{"compound": "Fm-3m Cu (110)/Pnma SrY2O4 (001) junction", "method": "r²SCAN+rVV10", "remark": "this method failed a lab check: work of separation", "work of separation [J/m²]": 1.31}